Computed values

## reaction Cu(P(CH3)3)(Cp)* → Cu(cyclo[CCHCHCHCH])(P(CH3)3)* + H* on Al-terminated θ-CuAl2(001) precovered with 21.9 Cu per nm², surface cell area 1.83 nm²
harmonic transition-state theory on optB88-vdW//rev-vdW-DF2 results
remark: the same calculation in rev-vdW-DF2 missed its lab check on clean surfaces' barriers; an adsorbate's ring lies on the surface, and has nearly left its metal; it may split as it lands; the layer has a lower arrangement that the search missed; the surface itself rearranges; the layer is metastable; may be too fast, as any rise to the separated fragments isn't counted
lg(k_fwd/s⁻¹) at 200 °C: -0.9
lg(k_fwd/s⁻¹) at 300 °C: 1.5
lg(k_fwd/s⁻¹) at 400 °C: 3.2

## Ni at the coincidence interface of Mo(110) with Ta-terminated WC-type TaN(0001), one solute atom per 1.05 nm², matched at 15:14 surface cells, rotated by 0.4°, TaN strained by 1.4% and -0.7%
RPBE results
remark: the same calculation in r2SCAN missed its lab check; an idealized interface, with no sites tried inside the TaN
ΔW_sep per solute atom (Rice-Wang), solute on the Mo fracture surface, negative for embrittlement: -0.36 eV

## SiH3SiHSiH3 adsorbed on Co/Si-terminated CoSi(100) precovered with 3.2 Me-amd per nm², 1.56 nm² cell, Me-amd: N,N'-dimethylacetamidinate
rev-vdW-DF2 results
remark: the layer has a lower arrangement that the search missed
shortest adsorbate-surface Si-Si bond length: 2.31 Å
nearest-neighbour Si_ads–Co_surf distance: 2.38 Å
nearest-neighbour H_ads–Co_surf distance: 1.62 Å
maximum Si–H bond distance in the adsorbate: 1.66 Å
max. Si-Si bond length (adsorbate): 2.36 Å

## non-crystalline Si2N2O with functional groups at areal densities of 1.7 nm⁻² (NH2), 3.4 nm⁻² (OH) and 3.4 nm⁻² (NH), etch step (*NH)2(*O)SiF + HF(g) → (*NH)2SiF2 + *OH (HF breaking the Si-O back bond, with a neighbouring group of the surface as the proton's relay), at the Si initially coordinated to one F (1.59 Å), one O (1.64 Å) and two N (1.69, 1.71 Å), cleavage of its 1.64 Å bond, 1.18 nm² surface cell
transition-state theory on RPBE//r2SCAN+rVV10 results
remark: r2SCAN+rVV10 missed its lab check on barriers; its edge-sharing tetrahedra may be unusually reactive; one patch of a glass that a learned potential made; one site of one small amorphous model; the surface is metastable, as it has a lower form; this method's largest rise lies between other states
log base 10 of the number of barrier crossings per second per open site from the gas at 250 °C and 1 Torr: -6.0
log base 10 of the number of barrier crossings per second per open site from the gas at 600 °C and 1 Torr: -2.2
log10 of the rate constant in s⁻¹ for reaction from the adsorbed state at 25 °C: -11.9
log10 of the rate constant in s⁻¹ for reaction from the adsorbed state at 250 °C: -0.9
log10 of the rate constant in s⁻¹ for reaction from the adsorbed state at 600 °C: 5.0

## threefold-coordinated Si atom with one dangling bond and three Si neighbours, near the interface between Al2O3 and Si(001), 0.9 Å into the Si from interface 1, the upper (001) face of Si against Al2O3, total charge +1, reaction: Si-H → bare Si + H in a nearby bond
HISS results
remark: one path at one site in one model; the same calculation in HSE06 missed its lab check
E_‡ relative to the neutral passivated site and a separate hole at the Si VBM: 1.86 eV

## wurtzite GaN, P_N-Vac_Ga complex, total spin moment of 0 μB in the -1 charge state and 1 μB in the -2 charge state
DD-r2SCAN results
remark: the same atoms are lower as another defect
mass-weighted displacement ΔQ between charge states -1 and -2: 4.16 amu^½ Å
largest atomic displacement between the -1 and -2 charge states: 0.53 Å

## a-In-Ga-O (cation ratio In:Ga = 1:5), O atom (bonded to 1 In and 2 Ga; 2.81 Å from the defect) at an O vacancy with one H 3.0 Å away (charge -1; as H on metal; the missing O was bonded to 3 Ga; the metals nearest to the vacant site are Ga at 1.4 Å, Ga at 1.7 Å, Ga at 2.2 Å, Ga at 3.5 Å and Ga at 3.5 Å)
DFT (r2SCAN) results
remark: such values missed their lab check; a learned potential made the glass; metals trap two of the electrons, and in HSE06 such forms are almost never as stable as charge +1; includes a lasting rearrangement of the glass
¹⁷O QCC (C_Q): 5.59 MHz
electric-field-gradient (EFG) asymmetry η: 0.33

## a-In-Ga-O (cation ratio In:Ga = 1:1), metal with a share of the trapped electrons at interstitial H (charge -1; with two electrons trapped on metals)
DFT (r2SCAN) results
remark: such values missed their lab check, which had only other elements; a learned potential made the glass; some sites may ionize in a larger cell; some sites aren't minima in HSE06; most sites include a lasting rearrangement of the glass; most sites are probably less stable than at charge +1
average magnitude of C_Q = e²qQ/h for ¹¹⁵In over 47 sites where the species is In: 293 MHz
lowest absolute value of C_Q(¹¹⁵In) across 47 sites occupied by indium: 135 MHz
magnitude of the ¹¹⁵In NQCC C_Q, highest of 47 In-occupied sites: 474 MHz
standard deviation (1σ) of the magnitude of the ¹¹⁵In quadrupolar coupling constant C_Q over 47 In sites: 81 MHz
mean abs(C_Q) of ¹¹⁵In bonded to 3 O (8 sites): 368 MHz
mean abs(C_Q) of ¹¹⁵In bonded to 4 O (26 sites): 277 MHz

## β-Si3N4, Hf_Si-Vac_N complex, N site, CN = 3 (Si), d_avg = 1.73 Å, M = 0 μB (q = -1), 1 μB (q = -2), metastable at q = -2
HISS results
remark: such values missed their lab check
vertical emission energy for radiative capture of an electron by the defect in charge state -1: 0.32 eV
E_abs for electron photoemission to the conduction band from q = -2 (vertical): 1.70 eV
vertical emission energy for radiative hole capture at charge state -2: 4.92 eV
vertical photoionization energy for hole emission from charge state -1: 6.30 eV

## Ir(CH2CHCH2)3(ads) on NH-precovered Ir(111) with a NH areal density of 5.6 × 10^14 cm⁻², surface cell area 1.61 nm²
r2SCAN+rVV10//rev-vdW-DF2 results
remark: the same calculation in rev-vdW-DF2 missed its lab check on clean surfaces; the layer has a lower arrangement that the search missed; the search may have missed a lower arrangement of the layer; it binds differently on the clean surface
change in adsorption energy relative to the clean surface (positive = weaker binding): 0.76 eV

## Rh [Fm-3m, No. 225], under (110)[1-10] shear, all other stress components relaxed
DFT (r2SCAN) results
remark: run without spin, though a magnetic state lies lower at the highest stress; past the first instability in r2SCAN
volume strain ε_V under 17.5% applied shear strain: 1.2 %
volume strain ε_V under 21% applied shear strain: 1.7 %
volume strain ε_V under 22.5% applied shear strain: 1.9 %
volume strain ε_V under 24.5% applied shear strain: 2.2 %
volume strain ε_V under 28% applied shear strain: 2.6 %

## interstitially incorporated Ir in amorphous La2O3, mean over the most stable site of each cell
PBEsol on r2SCAN geometries results
remark: not checked against measurements; a learned potential made the glass; charge or spin leaves the guest in some cells; an electronic state is unsure
(-/+) level relative to the valence band maximum: 2.19 eV

## clean Cu(100), ordered monolayer of the thiol C6H5F9S (R-SH → RS* + ½ H2, R = 1H,1H,2H,2H-perfluorohexyl), packing density 2.25 molecules/nm², 1 per supercell
optB88-vdW on rev-vdW-DF2 geometries results
remark: not checked against measurements; noisy by about 0.05 eV
WF of the uncoated surface: 4.83 eV

## one Hf atom on free-standing monolayer 1H-MoTe2 with one Te vacancy in the upper face, at the transition state for passing through
r2SCAN+rVV10 results
signed height from the midplane of the layer, positive above: -0.59 Å
net atomic charge of Hf from Bader analysis: 1.50 e
Hirshfeld spin moment of Hf: 0.19 μB
spin moment of the whole cell (N↑ − N↓): 2 μB
r_min(Hf–Mo): 2.71 Å
r_min(Hf–Te): 2.71 Å

## surface reaction CH3OH(ads) + O(ads) → CH3O(ads) + OH(ads) on Mo(110) bearing 6.2 preadsorbed O per nm², surface cell area 1.12 nm²
harmonic transition-state theory on RPBE//rev-vdW-DF2 results
log₁₀(k_1/s⁻¹), forward step, per site with θ = 1 for each adsorbed reactant, T = 200 °C: 9.6
log₁₀(k_1/s⁻¹), forward step, per site with θ = 1 for each adsorbed reactant, T = 300 °C: 10.2
log₁₀(k_1/s⁻¹), forward step, per site with θ = 1 for each adsorbed reactant, T = 400 °C: 10.6
300 °C reverse rate constant per site at unit coverages, log10(k/s⁻¹): 7.6

## interstitial F in non-crystalline In-Zn oxide of metal ratio In:Zn = 2:1, site where it relaxes to a fluoride ion in the -1 charge state, d(F–Zn) = 2.07 Å, d(F–In) = 2.18, 2.47 Å, E_F = E_C, μ_F = ½E(F2)
DD-PBE0 results
remark: a learned potential made the glass; not checked against measurements; one site in one model
E_form, charge state -1: -3.19 eV